Calculated properties

* α-quartz SiO₂, Si vacancy defect adjacent to F replacing O, charge -2, spin 1/2, about C1 symmetry, nucleus: Si with 4 O at 1.58 to 1.66 Å, 3.54 Å from the atom with the most spin: HSE06 (remark: HSE06, which gave the structure, may spread the hole too far; the isotropic part lacks core polarization) isotropic ²⁹Si hyperfine coupling a -6.54 MHz, axial ²⁹Si hyperfine coupling b (A∥ = a + 2b) -4.18 MHz
* diamond cubic Si (space group #227), substitutional vanadium dopant, charge 0, spin 1/2, about D2d symmetry, nucleus: Si with 3 Si at 2.35 Å and 1 V at 2.45 Å, 2.45 Å from the atom with the most spin, mean of 4 alike: DD-PBE0 on HSE06 geometries (remark: the ground state is unsure; sensitive to the k-mesh; the isotropic part lacks core polarization) isotropic ²⁹Si hyperfine coupling a 56.1 MHz, axial ²⁹Si hyperfine coupling b (A∥ = a + 2b) 6.02 MHz
* β-Si3N4 (space group P63/m), Ge on N's site, charge 0, spin 1/2, on the N site with 3 Si at a mean 1.73 Å, about C3h symmetry, nucleus: Si with 4 N at 1.74 to 1.76 Å, 3.37 Å from the atom with the most spin, mean of 6 alike: DD-PBE0 on HSE06 geometries (remark: this charge is never the stable one; the isotropic part lacks core polarization) isotropic ²⁹Si hyperfine coupling a 2.42 MHz, axial ²⁹Si hyperfine coupling b (A∥ = a + 2b) -0.27 MHz
* 4H-SiC (space group P63mc), Fe on Si's site, 4H polytype, charge 0, spin 2, on the hexagonal site of Si, about Cs symmetry, nucleus: Si with 4 C at 1.86 to 1.89 Å, 3.09 Å from the atom with the most spin, the lower in isotropic coupling's size of 2 such: PBEsol on HSE06 geometries (remark: the isotropic part lacks core polarization) isotropic ²⁹Si hyperfine coupling a -4.76 MHz, axial ²⁹Si hyperfine coupling b (A∥ = a + 2b) -1.05 MHz